Calculated properties

Within DFT-HSE06, an O vacancy with added S near the interface of orthorhombic Hf0.5Zr0.5O2(100) on amorphous SiO2 (0.3 Å into the orthorhombic Hf0.5Zr0.5O2 from interface 1) (remark: one site in one model; a metastable level; the defect moves or rebonds away from this site; includes a wider rearrangement of the stack; its depth differs with its charge; this method missed its lab check) is found to have a (+4/+3) charge transition level above the VBM of orthorhombic Hf0.5Zr0.5O2 of 3.52 eV.
a V_O–2F complex near the o-Hf0.5Zr0.5O2(100)/a-Al2O3 interface (0.7 Å into the amorphous Al2O3 from interface 1) was studied in DFT-r2SCAN (remark: one site in one model; a metastable level in HSE06; the glass itself may hold the carrier; the same calculation in HSE06 missed its lab check), where its (+1/0) charge transition level above the VBM of orthorhombic Hf0.5Zr0.5O2 equals 0.59 eV.